Calculated properties

With r2SCAN+rVV10, we obtain for the (0 4 1) surface of TaNbB (Cmcm, orthorhombic) a surface formation energy of 3.3 J m-2.
With r2SCAN+rVV10, we obtain for the (1 1 2) surface of YTe$_{2}$ (P4/nmm, tetragonal) a surface formation energy of 0.5 J m-2.
Calculations on the (1 0 3) surface of LaCoNiAs$_{2}$ (P4/nmm, tetragonal) (non-spin-polarized) with r²SCAN yield a surface formation energy of 1.2 J m-2.
Calculations on PbNd₂Si₂Se₈(100) surface (Cc) with r2SCAN+rVV10 yield a surface formation energy of 0.4 J m-2.